First-principles data

HfI4 adsorbed on a full inhibitor layer of acetylacetone (enol) (bound by Hacac → C5H7O2* + ½ H2; 2.7 per nm²) on bare Cu(111) (1.48 nm² cell) was studied in r2SCAN+rVV10 (remark: it binds more strongly between the inhibitors), where its d_min(I_molecule–H_inhibitor) equals 3.18 Å, its precursor Hf height above the top non-hydrogen atom of the undisturbed layer equals 3.7 Å and its net Bader charge on the adsorbed molecule equals -0.02 e. Within r2SCAN+rVV10, HfI4 adsorbed on a full inhibitor layer of butylphosphonic acid (bound by BuPO3H2 + OH* → PC4H10O3* + H2O; 3.3 per nm²) on amorphous HfO2 surface bearing 6.7 OH groups per nm² (1.19 nm² cell) (remark: one patch of a glass that a learned potential made) is found to have a d_min(I_molecule–H_inhibitor) of 3.09 Å, a precursor Hf height above the top non-hydrogen atom of the undisturbed layer of 2.0 Å and a net Bader charge on the adsorbed molecule of 0.06 e. HfI4 adsorbed on a full inhibitor layer of butanethiol (bound by BuSH → C4H9S* + ½ H2; 5.7 per nm²), less one molecule per cell, on bare (0001) face of ruthenium (1.57 nm² cell) was studied in r2SCAN+rVV10 (remark: it binds more strongly between the inhibitors), where its d_min(I_molecule–H_inhibitor) equals 2.98 Å, its precursor Hf height above the top non-hydrogen atom of the undisturbed layer equals 1.0 Å and its net Bader charge on the adsorbed molecule equals -0.03 e.